Computed values

A surface Zr atom (bonded to 6 O; 1.8 Å below the adsorbate-free surface's top heavy atom) beside reacted Hf(NEt2)4 (turned into C16H41HfN4 (with H from the slab, on O)) on hydroxylated monoclinic ZrO$_2$ ($\bar{1}$11) facet with 4.5 μ-OH groups per nm² (0.56 nm⁻² coverage) was studied in r²SCAN ΔSCF on r²SCAN+rVV10 geometries (remark: its lab check passed, but had no case like this; its calibration, in a metal, may not carry over; other products may be lower; less sure for a transition metal in a compound), where its binding energy E$_b$ of the zirconium 3d5/2 level with respect to the vacuum level of the surface without adsorbates (calibrated to one measured line) equals 186.16 eV.